N on O's site next to Si on In's site in bixbyite In2O3 (Ia-3) (charge 0, C1 symmetry, atom: the defect's Si, with 3 O and 1 N as neighbours) was studied in r2SCAN meta-GGA (remark: the structure may be metastable in r2SCAN), where its largest wavenumber from the one-atom partial Hessian (rest of the lattice frozen) equals 562 cm^-1, its ν̃_E (intermediate-stiffness axis, all other atoms fixed) equals 537 cm^-1 and its single-atom vibrational frequency in the softest direction with all other atoms frozen equals 512 cm^-1.
HCl adsorbate on OCH3-modified α-cristobalite SiO2(101) (OCH3: 4.9 nm⁻²) (intact molecule, surface coverage 0.61 nm^-2) was studied in ωB97M-V//r2SCAN+rVV10 (remark: not checked against measurements), where its binding energy to the surface (negative if bound) equals -0.32 eV.
Within r2SCAN on HSE06 geometries, gallium replacing aluminum (Ga_Al) in α-Al2O3 (#167) (charge -1, spin 1/2, about C3 symmetry, nucleus: O with 4 Al at 1.82 to 2.03 Å, 4.2 Å from the atom with the most spin, mean of 3 alike) (remark: this charge is never the stable one) is found to have a Voronoi spin population of the atom of 0.005 electrons.
The reaction Ru(tmm)(CO)3 → Ru(tmm)(CO)2* + CO (Ru(tmm)(CO)3 = tricarbonyl(trimethylenemethane)ruthenium) at a full inhibitor layer of benzoic acid (bound by PhCOOH + NH2* → C7H5O2* + NH3; 4.3 per nm²) on amorphous Si3N4 surface with 4.3 NH2 nm⁻² and 4.3 NH nm⁻² (1.16 nm² supercell, gas pressure 10 Pa) was studied in transition-state theory on ωB97M-V//r2SCAN+rVV10 (remark: not checked against measurements; from a constrained structure, not a true saddle; its edge-sharing tetrahedra may be unusually reactive; one patch of a glass that a learned potential made; the final products' energy is unknown; the slab has a lower form; with estimated vibrations), where its log10 of the net rate per site in s⁻¹ at 150 °C, ignoring competing reactions equals -55.2, its log10 of the net rate per site in s⁻¹ at 250 °C, ignoring competing reactions equals -44.7 and its log10 of the net rate per site in s⁻¹ at 350 °C, ignoring competing reactions equals -37.5.
the reaction Ru(dmpd)2(g) + 14 NH3(g) → Ru(s) + 14 HCN(g) + 25 H2(g) (dmpd: 2,4-dimethylpentadienyl) was studied in optB88-vdW//rev-vdW-DF2 (remark: this method missed its lab check, putting depositions too far uphill), where its electronic reaction energy ΔEr equals 29.41 eV, its Gibbs free energy of reaction at 200 °C and 1 bar partial pressure of each gas equals 8.29 eV, its Gibbs free energy of reaction at 300 °C and 1 bar partial pressure of each gas equals 5.08 eV and its Gibbs free energy of reaction at 400 °C and 1 bar partial pressure of each gas equals 1.81 eV.
Within PBE0-D3(BJ)//ωB97X-D3(BJ), the gas-phase dissociation ZnCl(acac) → ZnCl + acac (acac: acetylacetonato) (remark: not checked against measurements) is found to have a D_0 of 4.03 eV.
Within r2SCAN meta-GGA, Mg substituting for Ir at the (111) coherent twin boundary in Ir (#225) (remark: this method missed its lab check) is found to have a Δγ per 1% of sites (dilute random solution estimate) of -9.2 mJ/m².
an unsupported 8-cation-layer (011) slab cleaved from ferroelectric o-ZrO2 (Pca21) (P ∥ c, 1×2 cell, 1 O²⁻ moved (P− face → P+ face) per 76 Å²) was studied in r2SCAN+rVV10 (remark: not checked against measurements), where its ECoN in cation layer 7 (numbered from the positive face of the polarization) equals 6.4 and its ECoN in cation layer 8 (numbered from the positive face of the polarization) equals 5.0.
Within r2SCAN meta-GGA, an In atom (bonded to 4 O; to 5 O without the defect; 2.50 Å from the defect) at an O vacancy (charge +2; the missing O was bonded to 2 In and 1 Ga; nearest metals In at 2.1 Å, In at 2.5 Å, Ga at 2.6 Å, Ga at 3.2 Å and Zn at 3.6 Å) in amorphous InGaZnO4 with a low mass density of 5.53 g cm⁻³ (remark: such values missed their lab check, which had only other elements; a learned potential made the glass; includes a lasting rearrangement of the glass) is found to have a C_Q (e²qQ/h) of ¹¹⁵In of 311 MHz and a quadrupolar asymmetry of 0.47.
An O atom (neighbours Ga at 2.01 Å (which has 5 O), In at 2.20 Å (5 O), In at 2.20 Å (5 O), In at 2.27 Å (5 O)) in a-InGaZnO (In:Ga:Zn = 3:1:1) (pristine structure from quench run 3, 1 eV line broadening, absolute energy scale set by the measured peak of ZnO) was studied in r2SCAN with half a core hole (remark: such values missed their lab check; a learned potential made the glass), where its photon energy of the 5th of 5 absorption maxima at the oxygen K edge equals 544.3 eV.
Interstitial Cr at the (111) extrinsic stacking fault in Si (#227) (q = +1) was studied in HSE06 on r2SCAN geometries (remark: not checked against measurements), where its segregation energy at the most favorable site in or next to the fault (negative if bound) equals -0.012 eV.
a Ge dangling bond (backed by three Ge) near the interface of GeO2 on Ge(001) (1.5 Å into the Ge from interface 2, total charge +1, reaction: Ge-H → bare Ge + H in a nearby bond) was studied in r2SCAN meta-GGA (remark: one path at one site in one model; more than one step, with one saddle converged; the products have a lower arrangement; a carrier stays in the bands, so the reacting atoms have another charge; not checked against measurements), where its reverse energy barrier equals 0.49 eV.
Within rev-vdW-DF2 with HSE06 band edges, ruthenium replacing beryllium (Ru_Be) in wurtzite BeO (#186) (atoms exchanged with reservoirs of the pure elements) (remark: not converged with the cell's size; not checked against measurements) is found to have a formation energy ΔEf with the Fermi level at the center of the bandgap of 9.97 eV and a favored charge state for the Fermi level at the gap center of 0.00 e.
the reaction MoBr(CO)(g) → MoBr(g) + CO(g) was studied in ωB97M-V//ωB97X-D3(BJ) (remark: not checked against measurements), where its D_0 equals 1.30 eV.
OH⁻ attack on Si(GeH3)(OH)2–H (molecular model of SiGe) in water with rupture of the Si–H bond (3 extra explicit H2O, [etchant] = 1 M, associative pathway) was studied in PBE0-D3(BJ)/SMD//B3LYP-D4 (remark: this method missed its lab check), where its activation free energy at 25 °C (largest rise from the reactants or any earlier minimum) equals 53.6 kJ mol⁻¹ and its log10 of the per-bond transition state theory rate in s⁻¹ at 25 °C in 1 M etchant equals 3.4.
PtAg3 (#221) (geometry optimized at the r²SCAN level) was studied in DFT (PBEsol), where its Sharvin conductance per unit area through the (001) plane equals 0.714 ×10¹⁵ S/m², its Sharvin conductance per unit area through the (110) plane equals 0.766 ×10¹⁵ S/m² and its Sharvin conductance per unit area through the (111) plane equals 0.751 ×10¹⁵ S/m².
Within ωB97M-V//ωB97X-D3(BJ), the reaction BH2(CF3)(g) → BH2(g) + CF3(g) (remark: not checked against measurements) is found to have a D_0 of 4.50 eV.
Ta(NtBu)(NEt2)3 adsorbed on Ge(100)-(2×1), with one Cl on each dimer atom (intact molecule, surface coverage 0.39 nm^-2) was studied in HSE06-D3//r2SCAN+rVV10 (remark: not checked against measurements; the gap nearly closes, so it's sensitive to the cell and method), where its binding energy to the surface (negative if bound) equals -0.74 eV.
Within r2SCAN meta-GGA, a single rhodium atom adsorbed on the aluminum-terminated (111) face of RhAl in the CsCl structure (bulk-terminated, minimum-surface-energy termination) (remark: not checked against measurements; this ideal face wouldn't be stable in equilibrium) is found to have a Vineyard attempt frequency ν* of 10 THz and an absolute value of the imaginary phonon frequency of the saddle-point configuration of 2.4 THz.
An O atom (neighbours Zn at 1.86 Å (which has 4 O), In at 2.12 Å (5 O), In at 2.20 Å (6 O), Zn at 2.28 Å (5 O)) in a-InGaZnO (In:Ga:Zn = 5:1:3) (pristine structure from quench run 1, 1 eV line broadening, absolute energy scale set by the measured peak of ZnO) was studied in LAK with a full core hole on r2SCAN geometries (remark: such values missed their lab check; a learned potential made the glass), where its O K-edge absorption onset at a cross section of 0.25 Mb equals 531.64 eV, its O K-edge XAS intensity-weighted average energy (IWAE, 528–548 eV) equals 538.50 eV, its X-ray absorption peak energy Ep (O K edge, 1st of 3 peaks) equals 534.4 eV, its energy of the 2nd of 3 peaks in the O K-edge XANES equals 537.9 eV and its E_peak (O K-edge absorption, peak 3 of 3) equals 541.0 eV.
The reaction Hf* + 4 F* + 3 Hacac(g) → Hf vacancy + HfF(acac)3(g) + 3 HF(g) at a top Hf atom (originally bonded to 6 F) on HfF4(100) (A = 1.52 nm² per surface cell) was studied in HSE06-D3(BJ)//r2SCAN+rVV10 (remark: r2SCAN+rVV10 missed its lab check on which materials etch), where its energy of the overall reaction per atom removed equals 2.99 eV.
Within r2SCAN meta-GGA, a free-standing 1.63 nm diameter [110] nanowire of CoSi2 (Fm-3m) (63 atoms per repeat, as Co21Si42, 300 K, current along the wire) (remark: not checked against measurements; the k-mesh may miscount a channel) is found to have a conductance in the ballistic limit of 15.5 G₀, an area-normalized ballistic conductance of 0.574 ×10¹⁵ S/m², an area-normalized ballistic conductance relative to bulk of 0.718 and a CRTA conductivity divided by the bulk value at identical τ of 0.435.
Within rev-vdW-DF2, AlCpI2 adsorbed on Al-terminated Al3Ti(110) (remark: this method missed its lab check; some starts fell apart, so it may be short-lived) is found to have a ΔE_ads (negative for stable adsorption) of -2.42 eV and an energy of formation from Al(s), CH4(g), HI(g) and H2(g) of 1.46 eV.
Within transition-state theory on optB88-vdW//r2SCAN+rVV10, the reaction C6H6N* + H* → aniline at a full inhibitor layer of aniline (bound by aniline + OH* → C6H6N* + H2O; 2.7 per nm²) on amorphous MoO3 with an OH density of 4.1 nm⁻², as a model of native Mo oxide (slab cell with a surface area of 1.46 nm²) (remark: r2SCAN+rVV10 missed its lab check on layers' densities and losses; from a constrained structure, not a true saddle; one patch of a glass that a learned potential made; with estimated vibrations) is found to have a kB T² d ln k_fwd/dT at 250 °C of 0.65 eV and a log10 of the first-order rate constant of the forward reaction in s⁻¹ at 250 °C of 7.2.